Calculated properties

Formula & Symmetry & Method & Bulk modulus K [GPa] \\
\hline
Li$_{2}$Ga$_{3}$SbO$_{8}$ & #212 & r2SCAN & 137 \\
MoNi5 & P-62m & r2SCAN & 242 \\
Ge4SeS3 & P-1 & r2SCAN+rVV10 & 30 \\
MnTa2Te6 & C2/m & r2SCAN+rVV10 & 38 \\